At the r2SCAN+rVV10//rev-vdW-DF2 level, the reaction dmbd* + O* → CH3C(CH)C(CH2)CH3* + OH* on Ru(10-11) (dmbd: 2,3-dimethylbutadiene) (remark: the same calculation in rev-vdW-DF2 missed its lab check) shows an ETS − EIS, with the reactants adsorbed separately as the initial state of 1.26 eV. According to rev-vdW-DF2, the reaction Mo(CH2CHCH2)Cp(CO)2* + O* → MoCp(CO)2* + CH2CH(CH2)O* on Mo(321) (remark: this method missed its lab check; the barrier may be far too high, as the path may not begin at the reactant's lowest pose; only an estimate, as no saddle converged) has an ETS − EIS, with the reactants adsorbed separately as the initial state of 3.24 eV.